Y3Ru2Ni in P4/mmm, tetragonal by PBEsol+DMFT → largest lasting moment of a d shell in the paramagnet 0.057 μB, largest instantaneous moment of a d shell 1.442 μB, mass enhancement of the quasiparticles 1.123
Mo3N2 in R-3c, rhombohedral by PBEsol+DMFT → computed band gap 0.00 eV
InGa3P3As in Amm2, orthorhombic by HSE06 hybrid DFT → volume 22.3 Å³ per atom
Hf3ZrC2N2 in P4mm, tetragonal, lattice parameters set to Hf3TiC2N2 values by DFT (PBEsol) → density of states within about 0.2 eV of the Fermi level 0.193 states/eV per atom
Hg3Mg3S5Te in P3m1, trigonal by r2SCAN+SOC → volume 25.6 Å³ per atom
CdZn3Se3Te in P3m1, trigonal, uniaxial strain ∥ [11-20]: +1.5% by DFT (PBEsol) → volume 25.2 Å³ per atom
NbFeCoSi in F-43m, cubic by PET-OMat-S (machine-learned potential) → formation energy -0.37 eV per atom
KGa2F7 in Cmmm, orthorhombic by MS-PBEl → mean electron effective mass 0.47 electron masses
Mg4TaNbN6 in C2 by HSE06 hybrid DFT → computed band gap 2.51 eV
Zr3TiN4 in Pmm2 by LDA (VWN) → computed band gap 0.00 eV
Nb2S5 in Fdd2, orthorhombic by r2SCAN meta-GGA (remark: doubtful: this method may have relaxed the cell to another structure than the given one) → volume 33.3 Å³ per atom
HgPb3Se3Te in R3m, rhombohedral by DFT (PBEsol) → elastic constant C13 14.12 GPa, elastic constant C33 16.70 GPa, elastic constant C44 12.03 GPa, Poisson's ratio (Hill average) 0.318, longitudinal speed of sound in a polycrystal 2.192 km/s, transverse speed of sound in a polycrystal 1.134 km/s
Al4SbN3 in P21 by DFT (PBEsol) → formation energy -0.80 eV per atom
SnGe13 in I-4m2, tetragonal by DFT (PBEsol) (remark: without LO-TO splitting) → highest zone-center phonon frequency 280 cm⁻¹
MnCo3Se4 in P-43m, cubic by DFT (PBEsol) → density of states within about 0.4 eV of the Fermi level 0.882 states/eV per atom, spin polarisation near the Fermi level -4.28 %, shear modulus (Hill average) 17.42 GPa, Young's modulus (Hill average) 47.67 GPa, elastic constant C11 99.12 GPa, elastic constant C12 40.93 GPa
W2InGaO8 in Imm2, orthorhombic, at a pressure of 3 GPa by HSE12 → density of states within about 0.4 eV of the Fermi level 0.204 states/eV per atom